Simulation summary

Zr$_2$Ti$_3$RuN$_6$ (space group C2/m, monoclinic) | PET-OMat-S (machine-learned potential) | B$_0$ 246 GPa
Ba$_2$CrNbO$_6$ (space group Fm$\bar{3}$m, cubic) | DFT-HSE06 (remark: not the ground state) | B$_0$ 174 GPa
Sc$_2$ZrTi$_3$Mn$_2$P$_4$ (space group Cm, monoclinic) | SevenNet-l3i5 (machine-learned potential) | B$_0$ 125 GPa
Y$_3$Ga$_2$Ge$_2$ (space group C2/m, monoclinic) | DFT-PBEsol | B$_0$ 81 GPa
ZrTaNb$_2$ (space group P4/mmm, tetragonal) | PET-MAD-S 1.6 (machine-learned potential) | B$_0$ 115 GPa
La2AgCu (space group P4/mmm) | PET-OMAD-S (machine-learned potential) | B$_0$ 59 GPa
K2MgCoH6 (space group P-3m1) | PET-OMat-S (machine-learned potential) | B$_0$ 18 GPa
MgZnSiGeP$_4$ (space group I$\bar{4}$, tetragonal) | PET-OMat-S (machine-learned potential) | B$_0$ 71 GPa
TiRhPtZn (space group I-4m2) | MACE-MPA-0 (machine-learned potential) | B$_0$ 195 GPa
MgNi$_3$ (space group P$\bar{4}$m2, tetragonal) | PET-OMat-S (machine-learned potential) | B$_0$ 136 GPa
TiNbMo4 (space group Cmmm) | DFT-PBEsol | B$_0$ 230 GPa
AgSn$_4$ (space group P4/nbm, tetragonal) | DFT-PBEsol | B$_0$ 57 GPa